Computed values

Q: What does r²SCAN + spin-orbit coupling give for electrons in ScSe2 (C2/m)?
A: The Seebeck coefficient at 600 K (doping 1e+18 per cm³) is -643 μV/K, the Seebeck coefficient at 600 K (doping 1e+19 per cm³) is -445 μV/K, the Seebeck coefficient at 600 K (doping 1e+20 per cm³) is -251 μV/K and the Seebeck coefficient at 600 K (doping 1e+21 per cm³) is -88 μV/K.

Q: What does r²SCAN + spin-orbit coupling give for HgTe2Zn (Pmn2_1, No. 31) (remark: The undoped crystal's own electrons and holes change the coefficient by 10 μV/K or more up to 10¹⁸ per cm³ at 600 K and up to 10¹⁹ at 900 K, and the second set's often at heavier doping and lower temperature too. Those values, of which some even have their sign reversed, hang on the gap, and on giving electrons and holes the same relaxation time. r2SCAN usually makes a gap too narrow. HSE06 gives these bands a gap of 0.72 eV)?
A: The undoped carriers of each sign (300 K) is 2e+15 per cm³, the undoped carriers of each sign (600 K) is 1.8e+17 per cm³ and the undoped carriers of each sign (900 K) is 1.2e+18 per cm³.

Q: What does DFT-r2SCAN give for Ba2PrNbO6 (R-3)?
A: The energy of formation is -3.27 eV per atom.

Task: estimate the r²SCAN + spin-orbit coupling result for hole transport in O8SnZr3 (I-42m, No. 121).
Answer: Seebeck coefficient at 900 K (doping 1e+18 per cm³) 887 μV/K, Seebeck coefficient at 900 K (doping 1e+19 per cm³) 689 μV/K, Seebeck coefficient at 900 K (doping 1e+20 per cm³) 491 μV/K and Seebeck coefficient at 900 K (doping 1e+21 per cm³) 294 μV/K

Q: What does DFT-r2SCAN give for F5InZr (P2_1/c, No. 14) (remark: without LO-TO splitting)?
A: The top optical phonon is 621 cm⁻¹.

Task: estimate the r²SCAN+U+rVV10 result for CsTi(C2O4)2·5H2O (P2_1/m, No. 11) (remark: without LO-TO splitting).
Answer: top optical phonon 3621 cm⁻¹

Task: estimate the r²SCAN and r²SCAN+rVV10 result for Ca3P2 (C2/m, No. 12).
Answer: static permittivity 15.6

Q: What does HSE06 + spin-orbit coupling give for electrons as charge carriers in Ba3Se8V2 (R-3m, No. 166)?
A: The Seebeck coefficient at 900 K (doping 1e+18 per cm³) is -758 μV/K, the Seebeck coefficient at 900 K (doping 1e+19 per cm³) is -575 μV/K, the Seebeck coefficient at 900 K (doping 1e+20 per cm³) is -376 μV/K and the Seebeck coefficient at 900 K (doping 1e+21 per cm³) is -178 μV/K.